r2SCAN meta-GGA run on tetragonal BaMnFeAs2 in I-4m2, (100) slab, film 5.9 angstroms in thickness finished: E_surf = 0.91 J/m²
BEEF-vdW run on Sr2YCu3O6 in P4/mmm, (101) surface, 7.1 Å film (remark: doubtful: it includes the strain energy of another functional's geometry) finished: E_surf = 0.75 J/m²
DFT (PBEsol) run on K2MgSnTe4 in I-42m, (100) surface, 17.1 Å film finished: E_surf = 0.21 J/m²
CHGNet 0.3.0 (machine-learned potential) run on rhombohedral MgSc2MnO6 in R-3, (11-20) slab, film 10.5 angstroms in thickness finished: E_surf = 0.97 J/m²